Calculated properties

Compound; Symmetry; System; Functional; Remark; Result
Sc2SbS; R3m; (11-20) surface, 5.6 Å film; HSE; doubtful: it includes the strain energy of another functional's geometry; surface energy per unit area 0.97 J/m^2
ZrTiPt2Si2; Pmc21; Zn_Pt center (next to 2 Pt, 4 Si, 4 Ti and 2 Zr), 1 of 8 replaced; HSE; -; ΔE_sub 2.51 eV
Cu4CrSe4; I-42m; neutral Cu_Se center, relative to the pure elements, supercell of 36 atoms; r²SCAN; -; defect formation energy 3.09 eV
SnInSbTe4; R3m; two-dimensional crystal, 2 monolayers; rev-vdW-DF2; -; "average nearest-neighbor distance 3.042 Å; vertical distance between the top and bottom atoms 24.52 Å; mean spacing of neighbouring layers 13.64 Å"
HfZr2C3; -; (10-10) film, about 11 Å thick ({211} on the underlying cubic axes), with Ge for the outermost C; GGA-PBEsol; -; near-Fermi-level density of states (DOS, window half-width ≈ 0.2 eV) 0.284 states/eV per atom
Co2NiAl3; P4/mmm; -; r2SCAN+rVV10; -; volume per atom 11.4 Å^3/atom
La3Co2Ni4(010) surface; C2/m; 4.0 Å thin film; r2SCAN+rVV10; -; "near-Fermi-level density of states (DOS, window half-width ≈ 0.2 eV) 0.675 states/eV per atom; spin polarization ratio near the Fermi energy -14.43 %; largest atomic spin magnetic moment 1.826 μB"
Ir2MnTe6; C2/m; (010) surface, 7.9 Å film; HSE; -; "near-Fermi-level density of states (DOS, window half-width ≈ 0.2 eV) 0.350 states/eV per atom; spin polarization ratio near the Fermi energy 24.11 %; largest atomic spin magnetic moment 4.406 μB"
Ba2MgO3(001) surface; C2/c; 12.5 Å thin film; r²SCAN; -; E_vac − E_VBM 4.29 eV
Ca2AgIn(001) surface; Pmma; 10.5 Å thin film; GGA-PBEsol; -; "average nearest-neighbor distance 3.143 Å; film thickness (nucleus to nucleus) 8.160 Å; shortest interatomic distance d_min 3.079 Å"
LiCrBr4; P2/m; two-dimensional crystal, 1 ML; r2SCAN+rVV10; -; "harmonic mean of the directional hole effective masses 0.873 m_e; largest atomic spin magnetic moment 2.950 μB"
Ni2AuZn(100) surface; Pmmn; 8.5 Å thin film; DFT-LDA; doubtful: the cells may differ in a second way, such as a distortion that only some of them made, so their differences needn't come from the stated change; electron work function 5.03 eV
TiCu2; -; (10-10) film, about 7 Å thick; GGA-PBEsol; -; near-Fermi-level density of states (DOS, window half-width ≈ 0.2 eV) 1.027 states/eV per atom
WMoAl2; P4mm; (110) surface, 11.4 Å film; r2SCAN+rVV10; -; electron work function 4.68 eV
Na6H2ClF3; Cm; -; SevenNet-l3i5 (machine-learned potential); -; volume per atom 15.0 Å^3/atom
YScPt4Al2; P-6m2; neutral V_Al center, relative to the pure elements, supercell of 32 atoms; r²SCAN; doubtful; defect formation energy 2.92 eV